4-atom copper cluster adsorbed on the α-cristobalite SiO2(101) surface bearing 2.4 trimethylsiloxy and 2.4 OH groups per nm², most favorable adsorption geometry found, cluster unreacted with the surface
functional: PBEsol
remark: the same calculation in r2SCAN+rVV10 missed its lab check; an atom lies within the surface; may include a change of the surface itself; includes the cost of raising sunken adatoms to the surface
binding energy per atom against isolated adatoms (positive if bound): 1.63 eV
energy to detach one atom as an isolated adatom: 2.54 eV

HZO (space group P-1, No. 2), Gd-on-Zr substitution, ordered alloy
functional: r2SCAN
Bader charge of the Gd atom (defect charge +1): 2.19 e
Bader charge of the Gd atom (defect charge -1): 2.19 e

otherwise H-saturated Si(110) surface, band of the bend of SiH bonded to three Si (4 modes per cell) at the reacting site after the step Cl* + H* → HCl(g) (at two bonded surface atoms (Si-Cl and Si-H)), in-plane cell area of 1.3 nm²
functional: PBEsol
remark: the product may have lower forms
harmonic wavenumber (intensity-weighted mean): 590 cm-1

HCO(ads) on TaSi2(10-12) with Si termination
functional: optB88-vdW//rev-vdW-DF2
remark: the same calculation in rev-vdW-DF2 missed its lab check
formation energy (against CH4(g), H2O(g) and H2(g)): 1.05 eV

Si(001) 2×1 surface with the first layer replaced by Ge, without co-adsorbates, reaction C(CH3)3* → H* + CH2C(CH3)2(g) (β-hydride elimination; the group's β H atom goes to a surface Ge atom that is two bonds from its site) at the two atoms of one dimer (Ge-C(CH3)3 and Ge-H), A = 2.36 nm² per surface cell
functional: r2SCAN+rVV10
remark: not checked against measurements; a state with two lone dangling bonds may have a lower, spin-polarized form
reaction energy (to the adsorbed products, before desorption): 0.83 eV

GaAs (space group F-43m), in biaxial tension in (110), equal strains in the plane, free along its normal
functional: r2SCAN
mean in-plane true stress (at 12% biaxial strain): 11.8 GPa
mean in-plane true stress (at 14% biaxial strain): 12.4 GPa
mean in-plane true stress (at 16% biaxial strain): 12.6 GPa
mean in-plane true stress (at 18% biaxial strain): 12.6 GPa
mean in-plane true stress (at 20% biaxial strain): 12.3 GPa

chlorinated monoclinic HfO2(-111) surface at a Cl coverage of 9.2 nm⁻², reaction Hf(DME)* + 4 Cl* → Hf vacancy + HfCl4(DME)(g) (DME = 1,2-dimethoxyethane) at a top Hf atom (originally bonded to 4 O and 3 Cl), surface area of 1.31 nm² per cell
functional: r2SCAN+rVV10
remark: not checked against measurements; includes the strain of a crowded layer; may include a rearrangement of the surface
desorption energy of the etch product: 1.54 eV

low-density a-InGaZnO4 (ρ = 5.24 g/cm³), Zn atom (bonded to 5 O; 3.95 Å from the defect) at an O vacancy holding two H (charge 0; as two H on metals; the missing O was bonded to 2 In and 2 Zn; nearest metals In at 1.9 Å, In at 2.2 Å, Zn at 2.3 Å, Zn at 2.3 Å and Ga at 3.4 Å)
functional: r2SCAN
remark: such values missed their lab check; a learned potential made the glass
quadrupole coupling C_Q of ⁶⁷Zn: 13.1 MHz
field-gradient asymmetry η: 0.85